First-principles data

| crystal | symmetry | system | method | remark | ¹³⁹La isotropic hyperfine coupling constant [MHz] | b(¹³⁹La) (A∥ = a_iso + 2b) [MHz] |
|---|---|---|---|---|---|---|
| ferroelectric orthorhombic HfO₂ | - | Si_Hf-La_Hf pair, charge 0, spin 1/2, about C1 symmetry, nucleus: La with 8 O at 2.32 to 2.90 Å, part of the defect, 4.54 Å from the atom with the most spin | r2SCAN on HSE06 geometries | a lower, rearranged state exists; the electron may be partly the host's own; the isotropic part lacks core polarization | 37.1 | 10.2 |
| A-type La₂O₃ | - | V_O-Si_La pair, charge +2, spin 1/2, on the O site with 6 La at a mean 2.73 Å, about Cs symmetry, nucleus: La with 6 O at 2.33 to 2.66 Å, 3.85 Å from the atom with the most spin, mean of 2 alike | PBEsol on HSE06 geometries | the isotropic part lacks core polarization | 205 | 22.7 |
| monoclinic ZrO₂ | - | V_O-La_Zr pair, charge -2, spin 1/2, on the O site with 3 Zr at a mean 2.09 Å, about C1 symmetry, nucleus: La with 7 O at 2.26 to 3.16 Å, part of the defect, 3.57 Å from the atom with the most spin | hybrid DFT (HSE06) | hardly checked against measurements for such a metal; the isotropic part lacks core polarization | 4.62 | 5.49 |
| ordered Hf₀.₅Zr₀.₅O₂ | Pc | Y_Hf-La_Zr pair, polar orthorhombic phase, Hf and Zr in alternate (001) planes, charge -1, spin 1/2, about C1 symmetry, nucleus: La with 8 O at 2.27 to 2.84 Å, part of the defect, 2.33 Å from the atom with the most spin | PBEsol on HSE06 geometries | this charge is never the stable one; the isotropic part lacks core polarization | 58.8 | 55.4 |